compound; case; functional; remark; q_Si (IAO, ground state) [e]
SiO2/Si(001) structure after nitridation; "Si atom (bonded to 3 O at 1.55 to 1.56 Å; 0.0 Å from the defect's centre; 5.6 Å into the amorphous SiO2 from the interface) at a Si dangling bond (backed by three O) (charge +1; 5.6 Å into the amorphous SiO2 from the interface) in a stack"; hybrid DFT (HSE06); one small model of the interface; 1.91